With r2SCAN, we obtain for CaY2MgO (P4/mmm) a mean interband ε″ (800–2500 nm) of 22.
Calculations on Y2CuB2 (Cmmm) with r2SCAN yield a mean interband ε″ (800–2500 nm) of 17.